We ran DFT-r2SCAN on the (110) facet of Ag3PO4 (I-42m) (terminated by a half layer of Ag over O) and found that its vertical relaxation of surface silver (negative towards the centre of the slab) is -0.75 angstrom. We ran DFT-r2SCAN on the (001) facet of SrCu3O4 (P4/mmm) (terminated by a half layer of Sr over Cu3O4) and found that its vertical relaxation of surface strontium (negative towards the centre of the slab) is -0.24 angstrom. We ran DFT-r2SCAN on the (100) facet of Aurivillius-phase Bi2W2O9 (Pbcn) (terminated by a half layer of O over O and W) and found that its vertical relaxation of surface oxygen (negative towards the centre of the slab) is 0.13 angstrom. When the (100) surface of La6BO6N3 (Cmcm) (ending in La6BO6N3 over La6BO6N3) is calculated with DFT-r2SCAN, the vertical relaxation of surface nitrogen (negative towards the centre of the slab) is -0.25 angstrom and the vertical relaxation of surface boron (negative towards the centre of the slab) is -0.12 angstrom. When the (0001) facet of rhombohedral Fe2(SO4)3 (terminated by Fe over 3 O) is calculated with r2SCAN+U, the vertical relaxation of surface iron (negative towards the centre of the slab) is -1.55 angstrom. We ran DFT-r2SCAN on the (010) surface of Na2UO4 (Pbam) (ending in NaO over O) and found that its vertical relaxation of surface oxygen (negative towards the centre of the slab) is -0.10 angstrom and its vertical relaxation of surface sodium (negative towards the centre of the slab) is -0.24 angstrom. When the (010) facet of CdSb-type ZnAs (terminated by Zn over As) is calculated with DFT-r2SCAN, the vertical relaxation of surface zinc (negative towards the centre of the slab) is -0.73 angstrom. When the (001) surface of HfAg (P4/nmm) (ending in Ag over Hf) is calculated with DFT-r2SCAN, the vertical relaxation of surface silver (negative towards the centre of the slab) is 0.07 angstrom. We ran DFT-r2SCAN on the (111) facet of Sc2PtZn (Fm-3m) (terminated by a half layer of Zn over Sc) and found that its vertical relaxation of surface zinc (negative towards the centre of the slab) is -0.17 angstrom. When the (111) surface of CoPt3 (Pm-3m) (ending in CoPt3 over CoPt3) is calculated with DFT-r2SCAN, the vertical relaxation of surface cobalt (negative towards the centre of the slab) is -0.08 angstrom and the vertical relaxation of surface platinum (negative towards the centre of the slab) is -0.01 angstrom. When the (101) surface of Ru2Al3 (I4/mmm) (ending in half a plane of Al over Al and Ru) is calculated with DFT-r2SCAN, the vertical relaxation of surface aluminum (negative towards the centre of the slab) is -0.32 angstrom. When the (100) facet of HoPtAl (Pnma) (terminated by Ho over Al) is calculated with DFT-r2SCAN, the vertical relaxation of surface holmium (negative towards the centre of the slab) is -0.21 angstrom. When the (103) facet of Ba3Sc2O6 (I4/mmm) (terminated by Ba over 2 O) is calculated with DFT-r2SCAN, the vertical relaxation of surface barium (negative towards the centre of the slab) is -0.34 angstrom. We ran DFT-r2SCAN on the (001) facet of Ba2CuWO6 (I4/mmm) (terminated by a half layer of Ba over O) and found that its vertical relaxation of surface barium (negative towards the centre of the slab) is -0.40 angstrom. When the (10-10) facet of KNaThF6 (P-3) (terminated by F over a half layer of Na and F) is calculated with DFT-r2SCAN, the vertical relaxation of surface fluorine (negative towards the centre of the slab) is -0.26 angstrom. When the (111) facet of In (Fm-3m) (terminated by In over In) is calculated with DFT-r2SCAN, the vertical relaxation of surface indium (negative towards the centre of the slab) is 0.09 angstrom. We ran DFT-r2SCAN on the (110) facet of L21 Co2NbAl (terminated by Co2NbAl over Co2NbAl) and found that its vertical relaxation of surface cobalt (negative towards the centre of the slab) is -0.14 angstrom, its vertical relaxation of surface niobium (negative towards the centre of the slab) is 0.01 angstrom and its vertical relaxation of surface aluminum (negative towards the centre of the slab) is 0.03 angstrom. We ran r2SCAN+rVV10 on the (01-2) surface of C12H12Br2N2Zn (P-1) (ending in Br over H) and found that its vertical relaxation of surface bromine (negative towards the centre of the slab) is 0.00 angstrom. We ran DFT-r2SCAN on the (11-20) surface of SiO2 (P6222) (ending in half a plane of Si over 2 O) and found that its vertical relaxation of surface silicon (negative towards the centre of the slab) is -0.81 angstrom. We ran DFT-r2SCAN on the (100) facet of V4SiSe4S4 (F-43m) (terminated by 2 Se over 2 S) and found that its vertical relaxation of surface selenium (negative towards the centre of the slab) is 0.05 angstrom. We ran r2SCAN+rVV10 on the (101) facet of La2OSe2 (Pnma) (terminated by Se (out of LaSe) over La (out of LaSe) and Se) and found that its vertical relaxation of surface selenium (negative towards the centre of the slab) is -0.19 angstrom. We ran DFT-r2SCAN on the (001) facet of MnAl2 (Cmcm) (terminated by MnAl2 over MnAl2) and found that its vertical relaxation of surface manganese (negative towards the centre of the slab) is -0.03 angstrom and its vertical relaxation of surface aluminum (negative towards the centre of the slab) is 0.07 angstrom. When the (130) facet of SrLaCuSe3 (Cmcm) (terminated by Cu over SrSe) is calculated with r2SCAN+rVV10, the vertical relaxation of surface copper (negative towards the centre of the slab) is -0.53 angstrom. We ran r2SCAN+rVV10 on the (001) facet of chalcopyrite AgInTe2 (terminated by a half layer of Te over AgIn) and found that its vertical relaxation of surface tellurium (negative towards the centre of the slab) is 0.01 angstrom.